| crystal | space group | system | theory | remark | maximum zone-center phonon frequency (no LO-TO splitting) [cm⁻¹] |
|---|---|---|---|---|---|
| stannite Cu2ZnSiTe4 | I-42m | at 3 GPa | DFT (r2SCAN) | without LO-TO splitting | 366 |
| monoclinic Li2SiO3 | Cc | - | DFT (PBEsol) | without LO-TO splitting | 1005 |
| tetragonal HfTiNbGa | P4mm | - | MACE-MPA-0 (machine-learned potential) | without LO-TO splitting | 216 |
| tetragonal Au4Cd2Sn3BiSb2 | I-42m | - | DFT (PBEsol) | without LO-TO splitting | 141 |
| cubic MgNiCuZn | F-43m | at 10 GPa | hybrid DFT (HSE06) | without LO-TO splitting | 335 |
| MgIn2HfO6 | R3 | -4.5% uniaxial strain along [11-20] | DFT (PBEsol) | without LO-TO splitting | 669 |
| orthorhombic Cu2HgGeS2Te2 | Fmm2 | biaxially strained by -0.8% in the (010) plane | PET-OMat-S (machine-learned potential) | without LO-TO splitting | 304 |
| Ba2CdS3 | Immm | - | DFT (r2SCAN) | without LO-TO splitting | 247 |